| crystal | symmetry | functional | bulk modulus [GPa] | lab value |
|---|---|---|---|---|
| ordered AlP₀.₂₅As₀.₇₅ | P-4m2 | DFT-LDA | 79 | - |
| Al2Ga2PAs2Sb | P1 | GFN1-xTB (tight binding) | 64 | - |
| Zr₂GeN | P6₃/mmc | PET-OMat-S (machine-learned potential) | 152 | - |
| Pt3Ag2Cu | P-3m1 | DFT (PBEsol) | 208 | - |
| BeCd₃Se₄ | I-42m | DFT (PBEsol) | 58 | - |
| Mo₆GaSb | Pm-3 | DFT (PBEsol) | 243 | - |
| MnPt₅ | Cmmm | DFT (PBEsol) | 257 | - |
| BaCaAg₂As₂ | P-3m1 | PET-MAD-S 1.6 (machine-learned potential) | 54 | - |
| B1 PbSe | - | PET-OMAD-S (machine-learned potential) | 48 | bulk modulus 47.7 GPa (cubic, from single-crystal elastic constants) |
| MgLa₂Al | Fm-3m | r2SCAN meta-GGA | 42 | - |
| BaSrCd₄Ag₂Zn₂ | Amm2 | r2SCAN meta-GGA | 47 | - |
| BaSiTe3 | P-1 | MACE-MPA-0 (machine-learned potential) | 16 | - |
| TiIrRuGe | I-4m2 | HSE06 hybrid DFT | 261 | - |
| TaAgAl2 | P4/mmm | PET-OMat-S (machine-learned potential) | 118 | - |
| GaAlB₂As₄ | Amm2 | DFT (PBEsol) | 96 | - |
| Pt₂Ag₃Au₃ | Fmmm | DFT (PBEsol) | 176 | - |
| Sr₂CaTe₃ | P-3m1 | SOGGA | 38 | - |
| CoIrPt₈ | P4/m | DFT (PBEsol) | 289 | - |
| Be₂ZnCdTe₄ | Pm | optPBE-vdW | 45 | - |
| TiWSi₄ | F222 | PET-OMat-S (machine-learned potential) | 179 | - |
| Pd₃Nb₂O₈ | P-1 | SevenNet-l3i5 (machine-learned potential) | 62 | - |
| RuGe₂ | Pnnm | HSE06 hybrid DFT | 100 | - |
| Ti4Si3GeTe4 | I-42m | DFT (PBEsol) | 78 | - |
| SrCd₂F₆ | P-31m | vdW-DF3-opt2 | 57 | - |